DFT results

## LaCuOS in Cmme, #67, magnesium-for-copper substitution, under +0.5% of biaxial strain in the (110) plane, 25% Mg
LAK results
remark: doubtful
M<sub>tot</sub> per cell: 0.460 μ_B
maximum atom-resolved spin moment: 0.032 μ_B

## alpha-MoO<sub>3</sub>
rev-vdW-DF2 results
hole effective mass m<sub>h</sub>* harmonically averaged over directions: 1.665 mₑ